DFT results

## SiH3(NiPr2) adsorbed on Si(111), with one CH3 on each top Si atom, coverage 0.87 per nm², intact
rev-vdW-DF2//r2SCAN+rVV10 results
remark: not checked against measurements
adsorption energy (negative if bound): -0.39 eV

## Hf(NEtMe)4 adsorbed on amorphous SiO2 with 4.1 Si-CH3 per nm², not dissociated, surface concentration 0.69E14 cm-2
r2SCAN+rVV10 results
remark: not checked against measurements; one small patch, and a learned potential made the glass
adsorption energy (negative if bound): -0.89 eV

## Si(nPr)Cl3 adsorbed on β-Si3N4(0001) with 6.0 F and 6.0 NH per nm², coverage 0.67 per nm², intact
rev-vdW-DF2//r2SCAN+rVV10 results
remark: not checked against measurements
adsorption energy (negative if bound): -0.45 eV

## AlMe2Cl adsorbed on bare Ru(0001), coverage 0.99 per nm², intact
r2SCAN+rVV10 results
remark: this method missed its lab check; counts from the monomer, though the vapour can be largely dimers; at best metastable, as a reacted form is lower in r2SCAN+rVV10
adsorption energy (negative if bound): -2.27 eV

## HfCl4 adsorbate on a bare m-HfO2(-111) slab, not dissociated, surface concentration 0.76E14 cm-2
rev-vdW-DF2//r2SCAN+rVV10 results
remark: not checked against measurements; partly dissociated, with a bond stretched by over 18%
adsorption energy (negative if bound): -2.89 eV

## atomic Br adsorbed on hydroxylated α-Al2O3(0001), with 15.3 bridging OH per nm², adsorbate density 0.73 nm^-2
ωB97M-V//r2SCAN+rVV10 results
remark: not checked against measurements
adsorption energy (negative if bound): -0.65 eV
adsorption energy (against half a free Br2 molecule): 0.37 eV

## adsorbed BH2F on Mo(111)
optB88-vdW//rev-vdW-DF2 results
remark: the same calculation in rev-vdW-DF2 missed its lab check
adsorption energy (negative if bound): -1.81 eV
formation energy (against BH3(g), HF(g) and H2(g)): -3.27 eV

## atomic nitrogen on the bare Cu(111) surface, adsorbate density 1.14 nm^-2
vdW-DF2 results
remark: the same calculation in r2SCAN+rVV10 missed its lab check
adsorption energy (negative if bound): -3.54 eV
adsorption energy (against half a free N2 molecule): 1.58 eV